Computed values

compound & space group & case & method & remark & result \\
\hline
bare β-Si3N4(10-10) & - & Cl atom (bonded to Si of the surface; one of 2 alike) of reacted HfCl4 (split into Cl2Hf (on N and Si) and 2 × Cl (on Si)), coverage 0.76 per nm² & r2SCAN ΔSCF on r2SCAN+rVV10 geometries & its lab check passed, but had no case like this; other products may be lower & Cl 2p3/2 binding energy (referenced to the vacuum level of the adsorbate-free surface, calibrated to one measured line) 205.41 eV \\
a-HfO2 surface, F surface density 6.7 nm⁻² & - & reaction Hf* + 4 F* + 3 SiH4(g) → Hf vacancy + HfH3F(g) + 3 SiH3F(g) at a top Hf atom (originally bonded to 5 F and 1 O), A = 1.19 nm² per surface cell & r2SCAN+rVV10 & this method missed its lab check on which materials etch; one patch of a glass that a learned potential made; the surface is metastable, as it has a lower form & overall reaction energy per removed atom 7.84 eV \\
adsorbed SiF2N(CH3)2 on the Ru/Si-terminated (110) surface of CsCl-type RuSi & - & - & rev-vdW-DF2 & - & net adsorbate charge (Bader partitioning of the electron density) 0.05 e; change in work function due to adsorption of one adsorbate per 0.97 nm² -0.21 eV; largest harmonic frequency of the adsorbed species 3027 cm^-1 \\
the gas-phase ion-pair formation e⁻ + Zr(MeCp)2Me(OMe) → Zr(MeCp)Me(OMe)⁺ + MeCp⁻ + e⁻ & - & - & r2SCAN-D4//ωB97X-D3(BJ) & not checked against measurements & thermochemical threshold Eth(0 K) 7.91 eV \\
two-atom system of uncharged Mn and Bi in free space & - & classical trajectories on the repulsive branch of the lowest potential curve found, Bi impinging on stationary Mn, laboratory impact energy & scalar-relativistic r2SCAN & not checked against measurements & Sn at 480 eV 784 eV Å²; Sn at 1441 eV 1460 eV Å²; Sn at 4804 eV 2660 eV Å²; Sn at 14412 eV 4350 eV Å² \\
amorphous InGaZnO4 of low density (4.75 g/cm³) & - & O atom (bonded to 1 In and 2 Zn; 3.92 Å from the defect) at interstitial H (charge -1; as a hydroxyl; nearest metals Zn at 2.3 Å, In at 2.6 Å, In at 2.7 Å, In at 2.8 Å and Ga at 2.9 Å) & LAK on r2SCAN geometries & such values missed their lab check; a learned potential made the glass; metals trap two of the electrons, and in HSE06 such forms are almost never as stable as charge +1; includes a lasting rearrangement of the glass & C_Q(¹⁷O) 5.26 MHz \\
adsorbed SiCl4 on Ru(0001) & - & - & r2SCAN+rVV10//rev-vdW-DF2 & the same calculation in rev-vdW-DF2 missed its lab check on binding energies & harmonic free energy of adsorption at 10 Pa and 200 °C 0.33 eV; harmonic free energy of adsorption at 10 Pa and 300 °C 0.57 eV; harmonic free energy of adsorption at 10 Pa and 400 °C 0.80 eV \\
Ti (titanium) & P6_3/mmc & (0001) I2 intrinsic stacking fault & RPBE on r2SCAN geometries & not checked against measurements & fault energy per unit area 295 mJ/m² \\
gaseous AlCl(NEtMe)⁺ & - & singlet, rearranged, cation of: chloro(ethylmethylamido)aluminium & ωB97X-D3(BJ) & - & Al–Cl distance 2.018 Å; Al–N distance 1.717 Å \\
pristine TiN(100) & - & F atom (bonded to W, and to Ti of the surface; one of 4 alike) of intact adsorbed WF6, 0.86 nm⁻² coverage & RPBE ΔSCF on r2SCAN+rVV10 geometries & its lab check passed, but had no case like this & binding energy Eb of the fluorine 1s level with respect to the Fermi energy after calibration to one experimental line 684.72 eV \\
TaFCl3⁻ formation by gas-phase elimination of atomic Cl from TaFCl4⁻ & - & - & ωB97M-V//ωB97X-D3(BJ) & not checked against measurements; far from the other functionals; spin-contaminated & energy change on dissociation at 0 K 4.40 eV \\
interstitially dissolved F at the [001] symmetric tilt Σ5 (310) boundary in CsCl-type NiAl & - & 0.78 nm² per solute atom & DFT-PBEsol & not checked against measurements & ΔW_sep per solute atom (Rice-Wang), as-cleaved solute site, negative for embrittlement -2.07 eV \\
wurtzite BeO doped with 8.33% Mg on the cation sites & - & zero stress, single Be44Mg4O48 SQS, monodomain state & DFT-r2SCAN & not checked against measurements & piezoelectric stress coefficient e33 0.67 C/m2; piezoelectric stress coefficient e31 -0.28 C/m2; piezoelectric stress coefficient e15 -0.08 C/m2; effective e31 of a clamped film -0.45 C/m2 \\
amorphous Al2O3 with 7.2 F per nm² & - & surface Al atom (bonded to F and 4 O, and to N of the adsorbate; 1.6 Å below the adsorbate-free surface's top heavy atom) beside intact adsorbed trisilylamine, coverage 0.90 per nm² & HSE06 ΔSCF on r2SCAN+rVV10 geometries & its lab check passed, but had no case like this; one small patch, and a learned potential made the glass; the surface is metastable, as it has a lower form & Al 2p3/2 CLS relative to the substrate component 0.54 eV \\
[TaO(C2H4NO2)(OH)2(H2O)] = [TaO(C2H4NO2)(OH)3]⁻ + H⁺ in aqueous solution & - & ligand, in any protonation state: glycinate & r2SCAN-D4/SMD//B3LYP-D4 with 12 explicit outer waters & the same calculation in ωB97M-V/SMD missed its lab check; the method's mean absolute error on like measurements is 2.6 log units & acid dissociation constant (pKa) at 25 °C 5.2 \\
decomposition of adsorbed Ti(CH3CH(CH2)CH3)Br3 into adsorbed TiBr3 and adsorbed CH3CH(CH2)CH3 on the Al-terminated (110) surface of Al3Ti & - & - & rev-vdW-DF2 & this method puts whole depositions too far uphill; the program warned about an electronic state & reaction energy relative to isolated adsorbed species, without coadsorbate interactions 0.15 eV \\
adsorbate-free Mo (110) facet & - & O atom (in C5MoO5; bonded to C, and to 2 Mo of the surface) of the adsorbed product of the step Mo(CO)6 → Mo(CO)5* + CO*, 0.89 nm⁻² coverage & PBEsol ΔSCF on r2SCAN+rVV10 geometries & its lab check passed, but had no case like this; the product may have lower forms & binding energy Eb of the oxygen 1s level with respect to the Fermi energy after calibration to one experimental line 531.48 eV \\
the hcp Ru(0001) / about 15 Å of melt-quenched TaN / hcp Ru(0001) junction & - & the lowest in energy of 3 small samples, listed from the bottom up, close-packed rows parallel & LAK + Landauer transport & the same calculation in r2SCAN missed its lab check on sharp joins of pure metals; a learned potential made the glass & specific resistance (resistance × area) 9.29 fΩ m²; average reflection probability R 94.0 %; area-normalised Landauer conductance, G/A 0.1012 ×10¹⁵ S/m² \\
amorphous SiO2 with a surface OH density of 4.1 nm⁻² & - & etch step (*O)2SiCl2 + HCl(g) + H2O(g) → (*O)SiCl3 + *OH + H2O(g) (HCl breaking the Si-O back bond, with H2O as the proton's relay; once the site has reacted with 1 HCl), fourfold-coordinated Si, initially 1.60/1.61 Å from its O neighbors and 2.02/2.04 Å from its Cl neighbors, 1.61 Å bond dissociates, 1.45 nm² simulation cell & HSE06-D3(BJ)//r2SCAN+rVV10 with a ωB97M-V cluster correction & r2SCAN+rVV10 missed its lab check on barriers; one patch of a glass that a learned potential made; one site of one small amorphous model; the surface is metastable, as it has a lower form & activation energy from the adsorbed state 0.98 eV; E(TS) − E(separated reactants) -0.10 eV; backward barrier from the surface-bound products 0.48 eV; overall activation energy (maximum energy rise from any state to any later state, desorption included) 1.01 eV \\
3C-silicon carbide & - & interstitial copper atom (Cu_{i}), charge state +1 & DFT-PBEsol & - & Cu self-force constant (same in all directions) 14.9 eV/Å² \\
gas-phase proton-transfer reaction TaI5 + HCOOH → Ta(HCOO)I4 + HI & - & - & ωB97M-V//ωB97X-D3(BJ) & this method missed its lab check on transition metals' reaction enthalpies & molar reaction enthalpy ΔrH at T = 298 K -33.3 kJ mol⁻¹; Gibbs free energy of the products relative to the reactants at 100 °C and 1 bar -25.5 kJ mol⁻¹; Gibbs free energy of the products relative to the reactants at 200 °C and 1 bar -23.8 kJ mol⁻¹; Gibbs free energy of the products relative to the reactants at 300 °C and 1 bar -22.3 kJ mol⁻¹; Gibbs free energy of the products relative to the reactants at 400 °C and 1 bar -20.9 kJ mol⁻¹ \\
SiO2 on Si(001) (model 2) & - & O atom (bonded to 2 Si at 1.59 Å with an angle of 163°; 3.6 Å from the defect's centre; 3.9 Å into the amorphous SiO2 from the interface) at an O vacancy (charge 0; 2.5 Å into the amorphous SiO2 from the interface) in a stack & HSE06 ΔSCF & atoms' shifts narrowly missed their lab check; one small model of the interface & O 1s CLS vs. the same atom with the defect absent -0.10 eV \\
Si–H bond-breaking reaction of the model silicon cluster SiH(SiH3)2-H with water in the aqueous phase & - & direct reaction in pure water with 2 more waters included explicitly, no intermediate adduct & PBE0-D3(BJ)/SMD//B3LYP-D4 & this method missed its lab check; the change with temperature is unreliable & log10 of the pseudo-first-order Eyring rate constant per bond in s⁻¹ at 80 °C in pure water -7.9; log10 of the pseudo-first-order Eyring rate constant per bond in s⁻¹ at 160 °C in pure water -5.7 \\
adsorbate-free Ir (111) facet & - & Pt atom (in C9H15Pt; bonded to 8 C) of the adsorbed product of the step Pt(MeCp)Me3 → C9H15Pt* + H* (Pt(MeCp)Me3 dissociates at a C-H bond of the ring's methyl), 0.98 nm⁻² coverage & PBEsol ΔSCF on r2SCAN+rVV10 geometries & its lab check passed, but had no case like this; its calibration, in a metal, may not carry over; the product may have lower forms; a charge-transfer final state, so the main line may lie higher; less sure for a transition metal in a compound & binding energy Eb of the platinum 4f7/2 level with respect to the Fermi energy after calibration to one experimental line 72.99 eV \\
aqueous equilibrium [Hf(H2O)8]⁴⁺ + F⁻ ⇌ [HfF(H2O)7]³⁺ + H2O & - & - & r2SCAN-D4/SMD//B3LYP-D4 with 12 explicit outer waters & the same calculation in ωB97M-V/SMD missed its lab check; the method's mean absolute error on like measurements is 1.9 log units & log10 K_assoc at T = 25 °C 9.3 \\
CsCl-type ScZn & - & - & r2SCAN+rVV10//rev-vdW-DF2 & not checked against measurements; counts from a magnetic state of an element, which rev-vdW-DF2 finds nonmagnetic & harmonic-level free energy change on formation from the elements at 200 °C -0.407 eV/atom; harmonic-level free energy change on formation from the elements at 300 °C -0.404 eV/atom; harmonic-level free energy change on formation from the elements at 400 °C -0.401 eV/atom \\
two-atom system of uncharged O and Rh in free space & - & lowest electronic state found, head-on collision, vs. center-of-mass energy & scalar-relativistic ωB97M-V & not checked against measurements & distance of closest approach at 1000 eV 0.4464 Å; distance of closest approach at 3000 eV 0.2909 Å \\
wurtzite CdS & P63mc & interstitial N & DD-RSH-CAM & a lower state may be missing; this method missed its lab check & (2+/1+) defect level above the top of the valence band 0.39 eV; (2+/1+) defect level below the bottom of the conduction band 2.42 eV; (1+/0) defect level above the top of the valence band 1.80 eV; (1+/0) defect level below the bottom of the conduction band 1.01 eV; (0/1-) defect level above the top of the valence band 2.65 eV; (0/1-) defect level below the bottom of the conduction band 0.16 eV \\
Ge4Hf3Ni4 & Immm & r2SCAN-optimized geometry with lattice parameters a < b < c & DFT-r2SCAN & - & G/A (ballistic) across (001) 0.135 ×10¹⁵ S/m²; G/A (ballistic) across (100) 0.237 ×10¹⁵ S/m²; G/A (ballistic) across (010) 0.185 ×10¹⁵ S/m²; G/A (ballistic) across (110) 0.228 ×10¹⁵ S/m²; G/A (ballistic) across (101) 0.234 ×10¹⁵ S/m²; G/A (ballistic) across (011) 0.187 ×10¹⁵ S/m² \\
wurtzite AlN with 8.33% Be on the cation sublattice and 8.33% O on the anion sublattice & - & zero stress, single Al44Be4N44O4 SQS, monodomain state & DFT-HSE06 & the same calculation in r2SCAN+rVV10 missed its lab check & piezoelectric coefficient d33 5.4 pm/V; piezoelectric coefficient d31 -2.0 pm/V; piezoelectric coefficient d15 -2.1 pm/V; clamped-film piezoelectric coefficient d33,f along c 4.34 pm/V \\
amorphous In-Ga-Zn-O (In:Ga:Zn = 2:1:1) & - & In atom (bonded to 5 O; to 4 O without the defect; 2.53 Å from the defect) at interstitial H (charge -1; as a hydroxyl; nearest metals In at 2.5 Å, In at 2.7 Å, Zn at 2.7 Å, In at 2.8 Å and Ga at 3.0 Å) & LAK on r2SCAN geometries & such values missed their lab check, which had only other elements; a learned potential made the glass; metals trap two of the electrons, and in HSE06 such forms are almost never as stable as charge +1; includes a lasting rearrangement of the glass & C_Q(¹¹⁵In) 138 MHz \\
Si0.5Ge0.5(100) with all dimers as OH–Si–Ge–H, alternating in orientation along the row & - & O atom (in O2; bonded to O, and to Si of the surface; one of 2 alike) of reacted O2 (inserted into a surface Si-Si bond), 0.82 nm⁻² coverage & PBEsol ΔSCF on r2SCAN+rVV10 geometries & not checked against measurements; one random arrangement of the alloy; other products may be lower; less sure, as electrons probably drifted into a level that the hole pulls down & O 1s core-level shift with respect to O bound to 2 H atoms in gaseous H2O -3.87 eV \\